Calculated properties

PBE run on ordered W0.5Mo0.5 (space group No. 67) finished: incompressibility = 282 GPa